Crystal & Space group & System & Theory & Remark & Result \\
\hline
Ag$_{10}$Si$_{4}$O$_{13}$ & P$\bar{1}$ & aluminum dopant on a silicon site, Wyckoff position 2i (0.22, 0.58, 0.75), chemical potentials set by the decomposition products & r2SCAN with HSE06 band edges & further charges may be stable & formation energy in the 0 charge state with the Fermi level at the valence band maximum 1.03 eV \\
FeNi8Si2 & Immm & - & r2SCAN with spin–orbit coupling & - & orbital moment μ$_{L}$ of Fe for b-axis magnetisation 0.049 Bohr magnetons; orbital moment per Fe atom (M ∥ a) 0.051 Bohr magnetons \\
In$_{8}$As$_{7}$P & F$\bar{4}$3m & indium-site vacancy, at (0.13, 0.13, 0.13) on a 16e lattice site & r2SCAN+rVV10 with HSE06 band edges & - & ZPL energy for hole capture by the +2 charge state 0.28 eV; lattice reorganization energy λ (h⁺ capture, initial q = +2) 0.46 eV; average phonon energy ⟨ħω⟩ for hole trapping at a defect of charge +2 11 meV; HR factor S, lower limit (h⁺ capture, charge state +2) 42.2; classical energy barrier for hole capture by multiphonon emission at charge +2 0.02 eV \\
Ba$_{3}$SrNi & Cc & - & r2SCAN+rVV10 & - & average Bader charge of Ba 0.56 e; average Bader charge of Sr 0.16 e; average Bader charge of Ni -1.84 e \\